Simulation summary

Crystal, System, Method, Remark, Result
Σ21 (111) twist grain boundary in fcc Al, -, r2SCAN, not checked against measurements, work of separation 1.52 J/m²
"loss of one H atom from adsorbed NH2 to the Ir(111) surface, leaving NH* and H*", -, r2SCAN+rVV10//rev-vdW-DF2, the same calculation in rev-vdW-DF2 missed its lab check, activation barrier from the adsorbed reactant 1.05 eV
shorted metal-ferroelectric-metal structure of Pca2_1 Hf0.5Zr0.5O2(111) with Mo-terminated MoN(0001) as top and bottom electrodes, "6 cation planes in the ordered alloy film, lattice mismatch taken up by straining the NiAs-type MoN, sharp-interface monodomain model, polarization relative to the cubic fluorite parent", RPBE on r2SCAN+rVV10 geometries, the same calculation in r2SCAN+rVV10 missed its lab check; the electrode is strained by up to 5.4%; includes any change in the interface's bonding, change in the electron barrier on polarization switching (pointing away from the electrode minus toward it) 0.25 eV
amorphous InGaZnO4 of low density (5.24 g/cm³), "O atom (neighbours Ga at 1.87 Å (which has 4 O), Zn at 1.89 Å (4 O), In at 2.12 Å (5 O)), defect-free, quenched sample 1, 1 eV broadening, energy scale calibrated to ZnO's measured peak", LAK with a full core hole on r2SCAN geometries, such values missed their lab check; a learned potential made the glass, onset of the O K-edge absorption (where the cross-section reaches 0.25 Mb) 531.64 eV; centroid of the O K-edge absorption (over 528 to 548 eV) 538.56 eV; peak energy of the O K-edge absorption (1st of 2 peaks) 533.5 eV; peak energy of the O K-edge absorption (2nd of 2 peaks) 538.6 eV
tetragonal (P42/nmc) ZrO2 with Ti on 6.25% of the cation sites, "clamped to the polar phase's (111) plane at +2% biaxial strain, in its own lowest orientation, one quasi-random Zr30Ti2O64 cell", r2SCAN, "the same calculation in r2SCAN+rVV10 missed its lab check; the tetragonal cell is distorted, and is tetragonal only on average", "mean static permittivity (at fixed strain) 54.9; static permittivity normal to the film (at fixed strain, with its fourfold axis at about 55° to the film's normal) 34.7; lowest principal static permittivity (at fixed strain) 18.5; middle principal static permittivity (at fixed strain) 43.7; highest principal static permittivity (at fixed strain) 102.4"
the gas-phase addition MoO2Cl2 + HI → MoO(OH)Cl2I, -, ωB97X-D3(BJ), -, "activation entropy at 298 K and 1 bar (from separated reactants, singlet path) -146.0 J/(mol K); zero-point contribution to the activation enthalpy (from separated reactants, singlet path) 0.1 kJ/mol"
diamond (C), "lattice vacancy, charge +1, spin 1/2, about C2v symmetry, nucleus: C with 4 C at 1.48 to 1.55 Å, 1.48 Å from the atom with the most spin, mean of 2 alike", PBEsol on HSE06 geometries, -, isotropic ¹³C hyperfine coupling a -8.01 MHz; axial ¹³C hyperfine coupling b (A∥ = a + 2b) 2.09 MHz; net spin on the atom (in its Voronoi cell) 0.010 electrons
a-Si4O5N2, "reaction Si-N + NH3 → Si-NH2 + H-N of one molecule with one Si-N bond, product, from one representative scissile bond (1.71 Å) with the attacked Si centre bound to 4 N and the leaving-group N bound to 3 Si at 113° and 129° to the scissile bond", r2SCAN+rVV10, a learned potential made the glass; other bonds change too; the attacked bond doesn't fully break, distance from the attacked Si to the leaving N 1.82 Å; distance from the attacked Si to the molecule's N 2.04 Å; distance from the molecule's N to the transferred H 1.95 Å; distance from the leaving N to the transferred H 1.03 Å